compound  symmetry  system  functional  remark  result
the reaction Hf(N(CH3)2)2N* + H* → Hf(N(CH3)2)N* + HN(CH3)2* on Hf/N-terminated HfN(100)  -  -  rev-vdW-DF2  the program warned about an electronic state; the saddle is only one stage's, and another may be higher; a much lower path may exist; DFT didn't follow the whole path  r(Hf···N) of the scissile bond in the transition structure 2.55 Å; N–H distance in the transition state, forming bond 1.41 Å; imaginary frequency of the transition state (magnitude, rigid slab) 1417 1/cm; net adsorbate charge at the transition state from Bader analysis -0.59 e; ΔZPE‡ (forward) 0.03 eV
diamond cubic Si  Fd-3m  interstitial Ge, net spin 0 μB at charge 0 and 1 μB at charge -1  DFT-r2SCAN  one charge would lose its carrier to a band  mass-weighted lattice relaxation ΔQ between the 0 and -1 charge states 1.11 amu^½ Å; maximum atomic displacement between charge states 0 and -1 0.07 Å